{"formula": "acid hydrolysis of the Ti–O bond in the TiO₂ cluster model Ti(OH)₂F-OTi(OH)₃ by aqueous H₃O⁺", "case": "3 further explicit waters, etchant at 1 mol/L, hydrolysis", "xc": "ωB97M-V/SMD//B3LYP-D4", "remark": "this method missed its lab check; the metal has fewer neighbors than in many solids, so may react far more easily than its film; the metal may hold too few waters; ωB97M-V's barriers on metals are below measured ones; forms with a further bridge, which can be much lower, were left out", "activation free energy at 25 °C (largest rise from the reactants or any earlier minimum) [kJ mol⁻¹]": 46.4, "log₁₀(k_TST/s⁻¹) per bond (25 °C, [etchant] = 1 M)": 4.7}
{"formula": "the aqueous cleavage of the Si-O bond of Si(OH)2F-OSiH3 (a cluster model of SiO2) by F⁻", "case": "1 further explicit water, etchant at 1 mol/L, associative path", "xc": "ωB97M-V/SMD//B3LYP-D4", "remark": "this method missed its lab check; with so few waters the barrier may be far off", "activation free energy at 25 °C (largest rise from the reactants or any earlier minimum) [kJ mol⁻¹]": 64.1, "log₁₀(k_TST/s⁻¹) per bond (25 °C, [etchant] = 1 M)": 1.6, "per-bond log_10(k_TST/L mol⁻¹ s⁻¹) at 25 °C in the dilute limit": 8.9}
{"formula": "the aqueous cleavage of the Si-Ge bond of Si(GeH3)(OH)2-GeH3 (a cluster model of SiGe) by water", "case": "2 further explicit waters, in pure water, associative path", "xc": "ωB97M-V/C-PCM//B3LYP-D4", "remark": "this method missed its lab check; ωB97M-V's barriers for Ge and SiGe are far above those from measured etch rates", "activation free energy at 25 °C (largest rise from the reactants or any earlier minimum) [kJ mol⁻¹]": 84.6, "log10 of the pseudo-first-order Eyring rate constant per bond in s⁻¹ at 25 °C in pure water": -2.0}
{"formula": "OH⁻ attack on the Si-Si bond of SiF₃-SiH₂BH₃⁻ in water (cluster model of B-doped silicon)", "case": "3 further explicit waters, etchant at 1 mol/L, associative path", "xc": "ωB97M-V/C-PCM//B3LYP-D4", "remark": "this method missed its lab check; continuum solvation is poor at so high a charge", "activation free energy at 25 °C (largest rise from the reactants or any earlier minimum) [kJ mol⁻¹]": 124.2, "log₁₀(k_TST/s⁻¹) per bond (25 °C, [etchant] = 1 M)": -9.0}
{"formula": "aqueous reaction of water with the InN model cluster In(NH₂)₂(NH₃)-NHIn(NH₂)₂(NH₃) that breaks the In–N bond", "case": "3 further explicit waters, in pure water, hydrolysis", "xc": "PBE0-D3(BJ)/SMD//B3LYP-D4", "remark": "this method missed its lab check; the metal has fewer neighbors than in many solids, so may react far more easily than its film; the metal may hold too few waters; ωB97M-V's barriers on metals are below measured ones; forms with a further bridge, which can be much lower, were left out", "activation free energy at 25 °C (largest rise from the reactants or any earlier minimum) [kJ mol⁻¹]": 40.2, "log10 of the pseudo-first-order Eyring rate constant per bond in s⁻¹ at 25 °C in pure water": 5.8}
{"formula": "F⁻ attack, with NH₄⁺, on the Si-Si bond of Si(OH)F-Si in water, at an edge site of a ten-atom Si cluster capped with H that models a Si(100) surface", "case": "3 further explicit waters, etchant at 1 mol/L, its parts already together, associative path", "xc": "PBE0-D3(BJ)/SMD//B3LYP-D4", "remark": "this method missed its lab check", "activation free energy at 25 °C (largest rise from the reactants or any earlier minimum) [kJ mol⁻¹]": 32.5, "log₁₀(k_TST/s⁻¹) per bond (25 °C, [preassociated etchant] = 1 M)": 7.1}
{"formula": "reaction in water of the H₂PO₄⁻ anion with the silicon nitride model compound Si(OH)₃-NHSi(OH)₃ to break the Si–N bond", "case": "3 further explicit waters, etchant at 1 mol/L, associative path", "xc": "r²SCAN-D4/SMD//B3LYP-D4", "remark": "this method missed its lab check; ωB97M-V's Si-N barriers are far below those from measured etch rates", "activation free energy at 25 °C (largest rise from the reactants or any earlier minimum) [kJ mol⁻¹]": 56.5, "log₁₀(k_TST/s⁻¹) per bond (25 °C, [etchant] = 1 M)": 2.9}
{"formula": "Sc-N bond breaking by HF₂⁻(aq) in ScN modeled as a Sc(OH)₂(H₂O)-NHSc(OH)₂(H₂O) cluster", "case": "3 further explicit waters, etchant at 1 mol/L, a path on which the metal first binds the new group", "xc": "r²SCAN-D4/SMD//B3LYP-D4", "remark": "this method missed its lab check; the metal has fewer neighbors than in many solids, so may react far more easily than its film; the metal may hold too few waters; ωB97M-V's barriers on metals are below measured ones; forms with a further bridge, which can be much lower, were left out", "activation free energy at 25 °C (largest rise from the reactants or any earlier minimum) [kJ mol⁻¹]": 33.4, "log₁₀(k_TST/s⁻¹) per bond (25 °C, [etchant] = 1 M)": 6.9}